Computed values

ordered Hf0.5Zr0.5O2 in No. 7, Ga-La pair (Ga_Hf–La_Zr), polar orthorhombic phase, Hf and Zr in alternate (001) planes, charge -1, spin 1/2, about C1 symmetry, nucleus: O with 2 Zr at 2.04 to 2.17 Å and 1 Hf at 2.13 Å, 2.58 Å from the atom with the most spin / HSE06 hybrid DFT (remark: this charge is never the stable one) / isotropic ¹⁷O hyperfine coupling a: -7.59 MHz / axial ¹⁷O hyperfine coupling b (A∥ = a + 2b): -6.76 MHz / quadrupole coupling eQVzz/h of ¹⁷O: 1.29 MHz / field-gradient asymmetry η: 0.81 / net spin on the atom (in its Voronoi cell): 0.038 electrons / net s spin on the atom (in its PAW sphere): 0.001 electrons
HfO2 in Pca21, Sc on Hf's site next to Ta on Hf's site, charge +1, spin 1/2, about C1 symmetry, nucleus: O with 1 Sc at 2.15 Å and 2 Hf at 2.24 Å, with the most spin / r2SCAN on HSE06 geometries (remark: the electron may be partly the host's own; in a test radical the isotropic part was over 25% off the all-electron value) / isotropic ¹⁷O hyperfine coupling a: -87.3 MHz / axial ¹⁷O hyperfine coupling b (A∥ = a + 2b): -108 MHz
α-Al2O3, Hf-vacancy pair (Hf_Al–Va_O), charge -2, spin 1/2, about C1 symmetry, nucleus: O with 3 Al at 1.83 to 1.99 Å and 1 Hf at 2.11 Å, 2.11 Å from the atom with the most spin / HSE06 hybrid DFT / isotropic ¹⁷O hyperfine coupling a: -9.92 MHz / axial ¹⁷O hyperfine coupling b (A∥ = a + 2b): -6.50 MHz / quadrupole coupling eQVzz/h of ¹⁷O: 3.06 MHz / field-gradient asymmetry η: 0.75 / net spin on the atom (in its Voronoi cell): 0.069 electrons / net s spin on the atom (in its PAW sphere): 0.001 electrons
m-ZrO2, Sn on the Zr site, charge -1, spin 1/2, about C1 symmetry, nucleus: O with 3 Zr at 2.13 to 2.21 Å and 1 Sn at 2.32 Å, 2.32 Å from the atom with the most spin / HSE06 hybrid DFT (remark: this charge is never the stable one) / isotropic ¹⁷O hyperfine coupling a: -101 MHz / axial ¹⁷O hyperfine coupling b (A∥ = a + 2b): -11.1 MHz / quadrupole coupling eQVzz/h of ¹⁷O: -1.03 MHz / field-gradient asymmetry η: 0.49 / net spin on the atom (in its Voronoi cell): 0.090 electrons / net s spin on the atom (in its PAW sphere): 0.011 electrons
hexagonal La2O3 in P-3m1, F on O's site next to a vacancy of O, charge -2, spin 3/2, on the O site with 6 La at a mean 2.73 Å and the O site with 4 La at a mean 2.39 Å, about Cs symmetry, nucleus: O with 4 La at 2.30 to 2.48 Å, 4.63 Å from the atom with the most spin / PBEsol on HSE06 geometries (remark: the ground state is unsure) / isotropic ¹⁷O hyperfine coupling a: -0.16 MHz / axial ¹⁷O hyperfine coupling b (A∥ = a + 2b): 0.91 MHz / quadrupole coupling eQVzz/h of ¹⁷O: -1.20 MHz / net spin on the atom (in its Voronoi cell): 0.111 electrons
sinoite (Si2N2O), Al-B pair (Al_Si–B_Si), charge +1, spin 3/2, about C1 symmetry, nucleus: O with 2 Si at 1.60 to 1.64 Å, 4.62 Å from the atom with the most spin / DD-PBE0 on HSE06 geometries / isotropic ¹⁷O hyperfine coupling a: -4.22 MHz / axial ¹⁷O hyperfine coupling b (A∥ = a + 2b): -1.65 MHz / quadrupole coupling eQVzz/h of ¹⁷O: -5.17 MHz / net spin on the atom (in its Voronoi cell): 0.025 electrons
MgO, Rh on the Mg site, charge 0, spin 1/2, about D4h symmetry, nucleus: O with 5 Mg at 1.98 to 2.09 Å and 1 Rh at 2.28 Å, 2.28 Å from the atom with the most spin, mean of 2 alike / HSE06 hybrid DFT / isotropic ¹⁷O hyperfine coupling a: -78.0 MHz / axial ¹⁷O hyperfine coupling b (A∥ = a + 2b): -15.2 MHz / quadrupole coupling eQVzz/h of ¹⁷O: -1.09 MHz / field-gradient asymmetry η: 0.00 / net spin on the atom (in its Voronoi cell): 0.091 electrons / net s spin on the atom (in its PAW sphere): 0.009 electrons
cubic Y2O3, Zr-Zr pair (Zr_Y–Zr_Y), charge -1, spin 1/2, on the Y site with 6 O at a mean 2.28 Å and the Y site with 6 O at a mean 2.28 Å, about C1 symmetry, nucleus: O with 4 Y at 2.23 to 2.31 Å, 4.07 Å from the atom with the most spin / PBEsol on HSE06 geometries / isotropic ¹⁷O hyperfine coupling a: -7.65 MHz / axial ¹⁷O hyperfine coupling b (A∥ = a + 2b): -1.94 MHz / quadrupole coupling eQVzz/h of ¹⁷O: -0.83 MHz / net spin on the atom (in its Voronoi cell): 0.039 electrons
ZrSiO4 in No. 141, La-vacancy pair (La_Zr–Va_O), charge +2, spin 1/2, about C1 symmetry, nucleus: O with 1 Si at 1.65 Å and 2 Zr at 2.12 to 2.88 Å, with the most spin / PBEsol on HSE06 geometries (remark: the defect's images may have set the spin's place) / isotropic ¹⁷O hyperfine coupling a: -30.2 MHz / axial ¹⁷O hyperfine coupling b (A∥ = a + 2b): -68.4 MHz / quadrupole coupling eQVzz/h of ¹⁷O: -6.35 MHz / net spin on the atom (in its Voronoi cell): 0.433 electrons
bixbyite In2O3 in Ia-3, Mg on In's site next to Mg on In's site, charge -1, spin 1/2, on the In site with 6 O at a mean 2.18 Å and the In site with 6 O at a mean 2.19 Å, about C1 symmetry, nucleus: O with 3 In at 2.14 to 2.20 Å and 1 Mg at 2.18 Å, 2.8 Å from the atom with the most spin / r2SCAN on HSE06 geometries (remark: this charge is never the stable one; in a test radical the isotropic part was over 25% off the all-electron value) / isotropic ¹⁷O hyperfine coupling a: -5.24 MHz / axial ¹⁷O hyperfine coupling b (A∥ = a + 2b): -7.80 MHz
quartz (SiO2) in No. 154, Ge-K pair (Ge_Si–K_i), charge 0, spin 1/2, about C1 symmetry, nucleus: O with 2 Si at 1.60 to 1.63 Å, 4.32 Å from the atom with the most spin / DD-PBE0 on HSE06 geometries (remark: this charge is never the stable one) / isotropic ¹⁷O hyperfine coupling a: -4.84 MHz / axial ¹⁷O hyperfine coupling b (A∥ = a + 2b): -1.61 MHz / quadrupole coupling eQVzz/h of ¹⁷O: -5.04 MHz / net spin on the atom (in its Voronoi cell): 0.009 electrons
rutile GeO2 in No. 136, N-N pair (N_O–N_O), charge 0, spin 1, about C2h symmetry, nucleus: O with 3 Ge at 1.88 to 1.91 Å, 2.68 Å from the atom with the most spin, mean of 4 alike / HSE06 hybrid DFT / isotropic ¹⁷O hyperfine coupling a: -4.27 MHz / axial ¹⁷O hyperfine coupling b (A∥ = a + 2b): -2.38 MHz / quadrupole coupling eQVzz/h of ¹⁷O: 7.60 MHz / field-gradient asymmetry η: 0.10 / net spin on the atom (in its Voronoi cell): 0.030 electrons / net s spin on the atom (in its PAW sphere): 0.001 electrons
beta-Ga2O3, Ge-N pair (Ge_Ga–N_O), charge +1, spin 1/2, on the Ga site with 4 O at a mean 1.84 Å and the O site with 3 Ga at a mean 1.87 Å, about C1 symmetry, nucleus: O with 3 Ga at 1.84 to 1.94 Å, 2.93 Å from the atom with the most spin / r2SCAN on HSE06 geometries (remark: in a test radical the isotropic part was over 25% off the all-electron value) / isotropic ¹⁷O hyperfine coupling a: -5.85 MHz / axial ¹⁷O hyperfine coupling b (A∥ = a + 2b): -6.02 MHz
anatase TiO2, Mn on the Ti site, charge -1, spin 2, about D2d symmetry, nucleus: O with 2 Ti at 1.85 to 1.92 Å and 1 Mn at 2.02 Å, 2.02 Å from the atom with the most spin, mean of 4 alike / HSE06 hybrid DFT / isotropic ¹⁷O hyperfine coupling a: -10.3 MHz / axial ¹⁷O hyperfine coupling b (A∥ = a + 2b): -0.66 MHz / quadrupole coupling eQVzz/h of ¹⁷O: -1.42 MHz / field-gradient asymmetry η: 0.22 / net spin on the atom (in its Voronoi cell): 0.035 electrons / net s spin on the atom (in its PAW sphere): 0.004 electrons
HfSiO4 in No. 141, Al-H pair (Al_Si–H_i), charge +1, spin 1/2, about C1 symmetry, nucleus: O with 1 Si at 1.63 Å and 2 Hf at 2.11 to 2.31 Å, 2.83 Å from the atom with the most spin / PBEsol on HSE06 geometries / isotropic ¹⁷O hyperfine coupling a: -2.03 MHz / axial ¹⁷O hyperfine coupling b (A∥ = a + 2b): -5.62 MHz / net spin on the atom (in its Voronoi cell): 0.035 electrons